Calculated properties

α-cristobalite SiO2(101) terminated by 4.9 non-geminal single silanol groups per nm², reaction O-Ni(C5H5)* + NH3 → O-Ni(NH2)* + CpH (co-reactant's ligand exchange; following O-H* + NiCp2 → O-Ni(C5H5)* + CpH; the grafted Ni is bonded to one O of the surface), surface cell area 1.63 nm² by transition-state theory on ωB97M-V//r2SCAN+rVV10 (remark: r2SCAN+rVV10 missed its lab check on barriers; the products lie above the transition state) => common logarithm of the rate constant in s⁻¹ for the adsorbed reactant to cross the barrier at 400 °C -3.3